Computed values

Within r²SCAN, rhombohedral CmZn3As3 (space group R-3) is found to have an E_f of -0.64 eV per atom. orthorhombic HgCoPu2O8 (space group Cmmm) was studied in r2SCAN+U, where its E_f equals -1.98 eV per atom. In the lab, Ni2Ge (Pnma) shows a formation enthalpy of -26.3 kcal/mol (298 K). Within r²SCAN, orthorhombic dinickel germanide (Ni2Ge) (space group Pnma) is found to have an E_f of -0.26 eV per atom. rhombohedral PrCo12B6 (space group R-3m) was studied in r²SCAN, where its E_f equals -0.24 eV per atom.